When Ba3BiN (space group P63/mmc) (temperature: 600, bands: hse06, carriers: holes, doping: 19) is calculated with AMSET without the carriers' screening of phonons (r2SCAN's bands fitted to HSE06's, without spin-orbit coupling), the Seebeck coefficient calculated with AMSET at 600 K and a hole concentration of 10¹⁹ cm⁻³ is 322 μV K⁻¹, the p-type PF_max (AMSET, 600 K) is 6.2 μW/(cm K²), the doping-optimised p-type AMSET power factor along the most favourable axis at 600 K is 7.1 μW/(cm K²), the best-to-worst-axis S²σ ratio at 600 K from AMSET, at the hole concentration that maximises the best-axis S²σ is 1.8 and the maximum p-type thermoelectric figure of merit at 600 K (assumed κ_L) is 0.26.
When Bi2SeS2 (space group R-3m) is calculated with AMSET without the carriers' screening of phonons (r2SCAN's bands fitted to HSE06's, with spin-orbit coupling), the Seebeck coefficient calculated with AMSET at 600 K and a hole concentration of 10¹⁹ cm⁻³ is 410 μV K⁻¹, the Fröhlich scattering rate for holes in the pristine material at 600 K is 200.5 per ps, the relative contribution of polar optical phonons to hole scattering in the pure crystal at 600 K is 89 % and the p-type conductivity at p = 10¹⁹ cm⁻³ and 600 K (AMSET) is 22 S/cm.